{"compound": "reaction Rh(C2H4)2(Cp)* → Rh(C2H4)2* + (Cp)* on Rh(111) precovered with 1.3 (Cp) per nm²", "system": "surface cell area 1.57 nm²", "method": "rev-vdW-DF2", "remark": "this method missed its lab check on clean surfaces' barriers; the path may rise further; only an estimate, as no saddle converged", "barrier height from the adsorbed reactant to the transition state [eV]": 0.48}
{"compound": "step Ru(acac)3* → Ru(acac)2* + acac* on the (0001) face of ruthenium precovered by 3.1 C2H5 adsorbates per nm²", "system": "1.59 nm² cell, acac: acetylacetonate", "method": "r2SCAN+rVV10//rev-vdW-DF2", "remark": "the same calculation in rev-vdW-DF2 missed its lab check on clean surfaces' barriers; a lower path may have been missed; only an estimate, as no saddle converged", "barrier height from the adsorbed reactant to the transition state [eV]": 1.56}